Simulation summary

r2SCAN meta-GGA predicts that the (100) surface of Sc3Tl [Pm-3m] has a r²SCAN adsorption energy E<sub>ads</sub> of molecularly adsorbed NH<sub>3</sub> of -0.95 eV.

r2SCAN meta-GGA predicts that tetragonal N1 Ti1 V2(110) [P4/nmm] has a r²SCAN adsorption energy E<sub>ads</sub> of molecularly adsorbed NH<sub>3</sub> of -1.03 eV.

r2SCAN meta-GGA gives monoclinic As1 Au2 P2(111) [C2/m] a r²SCAN adsorption energy E<sub>ads</sub> of molecularly adsorbed NH<sub>3</sub> of -1.11 eV.

r2SCAN meta-GGA predicts that cubic SrVO<sub>3</sub>(100) [Pm-3m] has a r²SCAN adsorption energy E<sub>ads</sub> of molecularly adsorbed NH<sub>3</sub> of -1.09 eV.

r2SCAN meta-GGA predicts that WC-type molybdenum monophosphide(10-11) has a r²SCAN adsorption energy E<sub>ads</sub> of molecularly adsorbed NH<sub>3</sub> of -1.09 eV.

r2SCAN meta-GGA predicts that orthorhombic N1 Ti2 Zn1(010) [Cmcm] has a r²SCAN adsorption energy E<sub>ads</sub> of molecularly adsorbed NH<sub>3</sub> of -0.55 eV.

r2SCAN meta-GGA predicts that orthorhombic Ge1 Sc2(210) [Pnma] has a r²SCAN adsorption energy E<sub>ads</sub> of molecularly adsorbed NH<sub>3</sub> of -1.15 eV.

r2SCAN meta-GGA gives hexagonal Al1 N3 Ti2 V2(10-10) [P6<sub>3</sub>/mmc] a r²SCAN adsorption energy E<sub>ads</sub> of molecularly adsorbed NH<sub>3</sub> of -0.86 eV.